DFT results

Within PBE, trigonal Ga3PAsSb [P3m1, No. 156] is found to have a DOS near EF (about ±0.2 eV) of 0.025 states/eV per atom.